Computed values

## short-circuited Al(111)/wurtzite Al0.67Sc0.33N(0001)/Al(111) capacitor, 8 cation planes thick, ordered alloy with zigzag chains of the rarer cation, fcc Al strained to fit the film, abrupt single-domain model, with 1/3 N added for each outermost cation at its top interface
LDA on r2SCAN+rVV10 geometries results
remark: not checked against measurements; an electrode reconstructed; such voltages were far off in lab checks, mostly with the wrong sign
built-in bias from the top-minus-bottom electron barrier difference at zero electric displacement: -0.13 V

## tetragonal P4mm BaTiO3(001) slab between two TiC(001) contacts held at the same potential, 16 cation planes thick, ending in TiO2 below and BaO above, rock-salt TiC strained to fit the film, abrupt single-domain model
r2SCAN+rVV10 results
remark: not checked against measurements; the electrode is strained by up to 8.2%; sensitive to the k-mesh; carriers spilled into the film in r2SCAN+rVV10, so barriers and fields reflect a pinned band edge, not the interface; such voltages were far off in lab checks, mostly with the wrong sign
built-in bias from the top-minus-bottom electron barrier difference at zero electric displacement: -0.20 V

## short-circuited Pt(001)/PbTiO3(001)/Pt(001) capacitor with a tetragonal P4mm film, 17 cation planes thick, ending in TiO2, fcc Pt strained to fit the film, abrupt single-domain model, with Hf in place of all the outermost cations at its top interface
r2SCAN+rVV10 results
remark: not checked against measurements; such voltages were far off in lab checks, mostly with the wrong sign
built-in bias from the top-minus-bottom electron barrier difference at zero electric displacement: 0.31 V

## MFM capacitor at V = 0 (film: Pca21 Hf0.5Zr0.5O2 (111), both electrodes: Ru (0001)), 6 cation planes thick, ordered alloy, hcp Ru strained to fit the film, abrupt single-domain model, polarization counted from cubic fluorite, with Y in place of all the outermost cations and 1/2 O removed for each outermost cation at its top interface
PBEsol on r2SCAN+rVV10 geometries results
remark: not checked against measurements; such voltages were far off in lab checks, mostly with the wrong sign
built-in bias from the top-minus-bottom electron barrier difference at zero electric displacement: 0.42 V